Computed values

Calculations on the reaction O-H* + HfCp2Me2 → O-Hf(C5H5)2Me* + CH4 (HfCp2Me2 = bis(cyclopentadienyl)dimethylhafnium) on methylated amorphous SiO2 (a model of SiOCH), with 2.8 Si-CH3 and 1.4 OH per nm² (1.45 nm² cell) with optB88-vdW//r2SCAN+rVV10 (remark: r2SCAN+rVV10 missed its lab check on barriers; one patch of a glass that a learned potential made; the slab may have a lower form) yield an activation energy E<sub>a</sub> referenced to the adsorbed state of 0.41 eV and an E<sub>TS</sub> relative to the separated reactants of -0.52 eV.

With rev-vdW-DF2//r2SCAN+rVV10, we obtain for the reaction H2 → H* + H* (dissociative adsorption) on clean Ru(0001) (1.01 nm² cell) (remark: r2SCAN+rVV10 missed its lab check on barriers) an E<sub>a</sub> (relative to the adsorbed state) of 0.03 eV, an E<sub>TS</sub> relative to separated reactants of -0.48 eV and a reverse barrier of 0.69 eV.

With ωB97M-V//r2SCAN+rVV10, we obtain for the reaction Si-H* + GeH4 → Si-GeH3* + H2 on Si<sub>0.5</sub>Ge<sub>0.5</sub>(100)-2×1 surface with one hydrogen atom bonded to each end of every dimer (1.22 nm² cell) (remark: r2SCAN+rVV10 missed its lab check on barriers; one random arrangement of the alloy; other bonds change too) an activation energy E<sub>a</sub> referenced to the adsorbed state of 2.68 eV and an E<sub>TS</sub> relative to the separated reactants of 2.40 eV.

Calculations on the reaction AcOH → OAc* + H* (by O-H scission; AcOH = acetic acid) on a-MoO<sub>3</sub> surface (4.1 OH nm⁻²) representing the native oxide of molybdenum (1.46 nm² cell) with HSE06-D3(BJ)//r2SCAN+rVV10 (remark: r2SCAN+rVV10 missed its lab check on barriers; a lower path may exist; one patch of a glass that a learned potential made) yield an activation energy E<sub>a</sub> referenced to the adsorbed state of 0.63 eV and an E<sub>TS</sub> relative to the separated reactants of -0.29 eV.

Calculations on the reaction C6H9* + H2 → hexyne + H* at a full inhibitor layer of 3-hexyne (bound by hexyne → C6H9* + ½ H2; 2.7 per nm²) on clean Cu(111) (1.48 nm² cell) with RPBE//r2SCAN+rVV10 (remark: r2SCAN+rVV10 missed its lab check on layers' densities and losses; a higher saddle may lie on the way) yield an activation energy E<sub>a</sub> referenced to the adsorbed state of 0.89 eV and an E<sub>TS</sub> relative to the separated reactants of 1.06 eV.

With RPBE//r2SCAN+rVV10, we obtain for the reaction H* + H* → H2(g) (recombinative desorption) at two bonded surface atoms (Ga-H and N-H) on otherwise adsorbate-free GaN(10-10) slab with an applied in-plane strain of +3.0% (1.40 nm² cell) (remark: r2SCAN+rVV10 missed its lab check on barriers) an energy barrier of 2.32 eV and a ΔE‡_rev (adsorbed products) of 0.75 eV.

With r2SCAN+rVV10, we obtain for the reaction O-H* + Mo(NMe2)4 → O-Mo(NMe2)3* + HNMe2 (Mo(NMe2)4 = tetrakis(dimethylamido)molybdenum) on hydroxylated m-ZrO<sub>2</sub>(-111) slab carrying 4.5 bridging OH per nm² (1.33 nm² cell) (remark: this method missed its lab check on barriers; a lower path may exist; includes a rearrangement of the surface; its electronic state is in doubt) an activation energy E<sub>a</sub> referenced to the adsorbed state of 0.69 eV.

With r2SCAN+rVV10, we obtain for the reaction N-H* + Ta(NMe2)5 → N-Ta(NMe2)4* + HNMe2 (first ligand exchange) on β-Si<sub>3</sub>N<sub>4</sub>(0001) terminated with 6.0 NH<sub>2</sub> and 6.0 NH groups per nm² (1.50 nm² cell) (remark: this method missed its lab check on barriers) an E<sub>a</sub> (relative to the adsorbed state) of 1.54 eV, an E<sub>TS</sub> relative to separated reactants of 0.81 eV and a ΔE‡_rev (adsorbed products) of 0.48 eV.

Calculations on the reaction SiH4(g) + H* → SiH3* + H2(g) (exchange with a surface group; the molecule's Si atom gives one of its own H atoms to the leaving group, and takes the surface's) at a surface Si atom on hydrogen-terminated Si(001)-2×1 surface, in-plane strain −3.0% (positive = tensile) (2.22 nm² cell) with HSE06-D3(BJ)//r2SCAN+rVV10 (remark: not checked against measurements) yield an E<sub>a</sub> (relative to the adsorbed state) of 2.38 eV, an E<sub>TS</sub> relative to separated reactants of 2.17 eV, a ΔE‡_rev (adsorbed products) of 2.51 eV and a ΔE‡_overall, largest rise from any state to a subsequent one, desorption step included of 2.38 eV.

Calculations on the reaction H(g) + F* → HF(g) (abstraction by a radical) at a surface C atom at a step's edge on bilayer-stepped 4H-SiC(0001), otherwise H-saturated (a neighbouring C bears H, 2.62 nm² cell) with ωB97M-V//r2SCAN+rVV10 (remark: r2SCAN+rVV10 missed its lab check on barriers; a barrierless path may exist) yield an E<sub>a</sub> (relative to the adsorbed state) of 0.77 eV, an E<sub>TS</sub> relative to separated reactants of 0.81 eV, a ΔE‡_rev (adsorbed products) of 2.71 eV and a ΔE‡_overall, largest rise from any state to a subsequent one, desorption step included of 0.81 eV.

With HSE06-D3(BJ)//r2SCAN+rVV10, we obtain for the reaction O-Si(SiCl3)Cl2* + H2O → O-Si(SiCl3)Cl(OH)* + HCl (co-reactant's ligand exchange; following O-H* + Si2Cl6 → O-Si(SiCl3)Cl2* + HCl; the grafted Si is bonded to one O of the surface; SiCl3 = trichlorosilyl) on OH-covered a-InGaZnO<sub>4</sub> with 6.9 OH nm⁻² (1.16 nm² cell) (remark: r2SCAN+rVV10 missed its lab check on barriers; one patch of a glass that a learned potential made) an E<sub>a</sub> (relative to an intermediate) of 0.86 eV, an E<sub>TS</sub> relative to separated reactants of -0.01 eV, an E<sub>a</sub>,rev (from an intermediate) of 0.66 eV and a ΔE‡_overall, largest rise from any state to a subsequent one, desorption step included of 0.86 eV.

Calculations on the reaction N-H* + PH3 → N-PH2* + H2 on amorphous Si2N2O with 1.7 NH2, 3.4 OH and 3.4 NH per nm² (1.18 nm² cell) with ωB97M-V//r2SCAN+rVV10 (remark: r2SCAN+rVV10 missed its lab check on barriers; its edge-sharing tetrahedra may be unusually reactive; one patch of a glass that a learned potential made; the slab has a lower form) yield an activation energy E<sub>a</sub> referenced to the adsorbed state of 2.54 eV and an E<sub>TS</sub> relative to the separated reactants of 2.17 eV.

Calculations on the reaction Hacac → acac* + H* (by O-H scission; Hacac = acetylacetone (enol)) on amorphous HfO<sub>2</sub> film surface with an areal OH density of 6.7/nm² (1.19 nm² cell) with rev-vdW-DF2//r2SCAN+rVV10 (remark: r2SCAN+rVV10 missed its lab check on barriers; one patch of a glass that a learned potential made) yield an activation energy E<sub>a</sub> referenced to the adsorbed state of 0.28 eV and an E<sub>TS</sub> relative to the separated reactants of -0.88 eV.

Calculations on the reaction [C5H9O2]* + MoCl5 → Cl* + [C5H9O2]MoCl4* at a full inhibitor layer of pivalic acid (bound by tBuCOOH → C5H9O2* + ½ H2; 3.9 per nm²), less one molecule per cell, on clean TiN(100) surface (1.78 nm² cell) with rev-vdW-DF2//r2SCAN+rVV10 (remark: not checked against measurements; from a constrained structure, not a true saddle; the adsorbed precursor is ionized, so this holds only at about one per cell) yield an activation energy E<sub>a</sub> referenced to the adsorbed state of 2.95 eV.

Calculations on the reaction C3H9Si* + H2 → C3H10Si + H* at a full inhibitor layer of (diethylamino)trimethylsilane (bound by SiMe3(NEt2) + H* → SiC3H9* + C4H11N; 2.7 per nm²) on amorphous Al<sub>2</sub>O<sub>3</sub> film surface with an areal OH density of 7.2/nm² (1.11 nm² cell) with ωB97M-V//r2SCAN+rVV10 (remark: r2SCAN+rVV10 missed its lab check on layers' densities and losses; one patch of a glass that a learned potential made; the slab has a lower form) yield an activation energy E<sub>a</sub> referenced to the adsorbed state of 2.29 eV, an E<sub>TS</sub> relative to the separated reactants of 2.21 eV, an adsorbed-product state energy with respect to the isolated reactants of 1.06 eV, a reaction energy between isolated reactants and isolated products of 1.49 eV and a desorption energy of the gaseous by-product of 0.43 eV.

Calculations on the etch step COF2(g) → COF (on 1 O) + F (on 1 Ti) (COF2 breaking its C-F bond) on bare rutile TiO2(110) (1.15 nm² cell) with r2SCAN+rVV10 (remark: not checked against measurements; sensitive to the slab's thickness) yield an activation energy E<sub>a</sub>, referenced to the adsorbed state of 0.74 eV, a transition state energy with respect to the separated reactants of -0.01 eV, a reverse barrier of 1.84 eV and an overall activation energy, taken as the largest climb from any state to a later one of 0.74 eV.